2H-SrNiO₃, (10-12) face, top layer 2 O, then SrO by r2SCAN+U => surface energy γ 1.8 J/m^2